* monoclinic HZO (HfZrO4) [Pc, no. 7], +2.25% uniaxial strain along [001], other dimensions held: PBEsol conduction-band effective mass 1.55 m_e
* cubic OsNi2Si [Fm-3m, no. 225]: r2SCAN atomic volume 11.7 Å³/atom
* tetragonal LiPd2Sn2 [P4/nmm, no. 129]: r2SCAN (remark: doubtful: it includes the strain energy of another functional's geometry) formation energy per atom -0.38 eV per atom
* cubic BaTiO3 [Pm-3m], +1.5% biaxial strain in the (001) plane, other dimensions held: r2SCAN conduction-band effective mass 0.64 m_e [lab value: BaTiO3 (P4mm): electron mass = 6.5 m_e (n-type)]